Mg4TiN4 (space group Cmcm) by DFT-HSE06 -> calculated smallest direct gap 3.12 eV
AlIn14Sb3As12 (space group P1, triclinic), (001) surface by DFT-r2SCAN (remark: may be polar) -> surface energy 0.73 J/m²